Calculated properties

When an O atom (of a hydroxyl; neighbours Zn at 2.05 Å (which has 4 O), Zn at 2.09 Å (5 O), In at 2.28 Å (6 O); H at 0.971 Å; 0.97 Å from the defect) at interstitial H (charge +1; as a hydroxyl; nearest metals Zn at 2.3 Å, Zn at 2.3 Å, Zn at 2.5 Å, In at 2.6 Å and Ga at 2.9 Å) in non-crystalline InGaZnO4 is calculated with r2SCAN (remark: such values missed their lab check; a learned potential made the glass), the ¹⁷O quadrupole coupling constant (C_Q) is -5.69 MHz and the quadrupolar asymmetry parameter η_Q is 0.24.